Calculated properties

Compound	Space group	Case	Method	Remark	Result	lab value
zinc blende ZnS	F4̄3m, cubic	-	HSE06	-	calculated widest gap in the density of states around EF 3.279 eV; calculated gap between the highest occupied and lowest unoccupied levels 3.279 eV	band gap = 3.6 eV (β, 0 K)
distorted-rutile NbO₂	I4₁/a, tetragonal	V(O) (q = 0) (site 2 of 4), O-rich environment, 48 atoms per supercell	MACE-MPA-0 (machine-learned potential)	-	ΔEf 5.15 eV	-
WTa₂Se₂Te₄	P3m1, trigonal	V(Ta) (q = 0) (site 1 of 2), 36-atom supercell, referenced to the pure elements	r2SCAN	doubtful: it includes the strain energy of another functional's geometry	ΔEf 1.71 eV	-
YSc2N3	Cmcm	C substituting for N (next to 4 Sc and 1 Y), 1 in 18	MACE-MPA-0 (machine-learned potential)	-	substitution energy E_sub 3.91 eV	-
BiMg₂N	R3̄m, rhombohedral	(112̄0) slab, d_slab = 6.6 Å	PBEsol	-	conduction band minimum below the vacuum level 3.70 eV	-
In₂Rh₃Y₃	P6₃/mcm, hexagonal	Ag(In), site fraction 1/8	BEEF-vdW	doubtful: it includes the strain energy of another functional's geometry	substitution energy E_sub 0.59 eV	-
MoNb₂TaS₈	Pmm2, orthorhombic	-	LAK	-	N(E) within ~0.4 eV of EF 0.512 states/eV per atom	-
ordered In₀.₈Al₀.₂N	Cm, monoclinic	V(N) (q = 0) (site 5 of 5), 30 atoms/cell	r2SCAN	-	calculated widest gap in the density of states around EF 1.594 eV; calculated gap between the highest occupied and lowest unoccupied levels 0.000 eV	-
BaMg2As2	I4/mmm	(100) surface, 12.9 Å film	r2SCAN	-	calculated lowest direct band-gap energy E_dir 0.842 eV	-
Cu₃Ni	I4/mmm, tetragonal	(100) slab, d_slab = 3.6 Å	HSE06	-	WF 4.71 eV	-
YScPd2	-	(110) film, about 7 Å thick	HSE06	-	N(E) within ~0.2 eV of EF 0.502 states/eV per atom	-
Ti₄GeN₂	Cmcm, orthorhombic	In(Ge), site fraction 1/6	PBEsol	-	N(E) within ~0.4 eV of EF 0.490 states/eV per atom	-
TiTa₄C₅	Immm, orthorhombic	(001) slab, d_slab = 7.8 Å	r2SCAN	-	⟨dNN⟩ 2.151 Å; slab thickness d between the centres of the outermost atoms 6.252 Å; closest atom–atom distance 2.088 Å	-
Ga₂InSb₃	P3m1, trigonal	Sn(Sb) (site 3 of 6), site fraction 1/18	HSE06	-	calculated widest gap in the density of states around EF 0.210 eV; calculated gap between the highest occupied and lowest unoccupied levels 0.000 eV	-
Sn2SiGeN4	Cm	-	HSE06	-	effective mass of electrons 0.29 mₑ	-
In₄Au₃	C2/m, monoclinic	Bᵢ (q = 0), 28 atoms/cell	PBEsol	-	N(E) within ~0.4 eV of EF 0.351 states/eV per atom	-